cotunnite-type ThS2 (001) surface, thickness t = 17.1 Å by r²SCAN+D3(BJ) (remark: doubtful: it includes the strain energy of another functional's geometry) => specific surface energy 0.90 J m-2
LiCdPtSn (F-43m), (110) surface, 6.9 Å film by GGA-PBEsol => specific surface energy 0.84 J m-2
gamma-Ni (001) surface, thickness t = 10.4 Å by GGA-PBE (remark: doubtful: it includes the strain energy of another functional's geometry) => specific surface energy 2.26 J m-2; vs experiment: Ni (fcc, Fm-3m): mean surface energy = 2.27 J/m² (best value, extrapolated to 0 K)
hexagonal MoRuN2 (11-20) surface (P6_3/mmc, hexagonal), thickness t = 4.3 Å by r²SCAN+rVV10 (remark: doubtful: it includes the strain energy of another functional's geometry) => specific surface energy 2.45 J m-2
rhombohedral In5As3Sb2 (11-20) surface (R3m, rhombohedral), thickness t = 8.9 Å by GGA-PBEsol => specific surface energy 0.44 J m-2
rhombohedral Sn5SSe4 (11-20) surface (R-3m, rhombohedral), thickness t = 6.3 Å by DFT-LDA (remark: doubtful: it includes the strain energy of another functional's geometry) => specific surface energy 0.67 J m-2
rhombohedral Al5P2As3 (11-20) surface (R3m, rhombohedral), thickness t = 4.0 Å by GGA-PBE => specific surface energy 0.61 J m-2
Ti2CrN3 (Immm), (010) surface, 6.3 Å film by PET-OMat-S (machine-learned potential) => specific surface energy 0.91 J m-2
orthorhombic W3GeSi5 (100) surface (Fmm2, orthorhombic), thickness t = 6.8 Å by GGA-PBEsol => specific surface energy 2.42 J m-2
CdInAlO4 (R3m), (11-20) surface, 5.0 Å film by SevenNet-0+D3(BJ) (machine-learned potential) => specific surface energy 1.13 J m-2
Mg3Se2S (Cmc21), (010) surface, 3.6 Å film by PET-OMat-S (machine-learned potential) => specific surface energy 0.35 J m-2
orthorhombic Ti3MoN2 (100) surface (Imm2, orthorhombic), thickness t = 8.2 Å by DFT-LDA => specific surface energy 2.30 J m-2
C49-TiSi2 (001) surface, thickness t = 5.3 Å by PET-MAD-S 1.6 (machine-learned potential) => specific surface energy 1.94 J m-2
wurtzite ZnSe (11-20) surface (P6_3mc, hexagonal), thickness t = 4.0 Å by GGA-PBEsol => specific surface energy 0.33 J m-2; vs experiment: ZnSe (F-43m): surface energy = 0.6 J/m² ((110) face, fracture energy, fracture experiments)
orthorhombic ZrTi3O8 (010) surface (Cmmm, orthorhombic), thickness t = 10.0 Å by rigid-ion Morse (force field) => specific surface energy 1.85 J m-2
γ-SnF2 (P41212), (001) surface, 6.2 Å film by SevenNet-l3i5 (machine-learned potential) (remark: doubtful) => specific surface energy 0.32 J m-2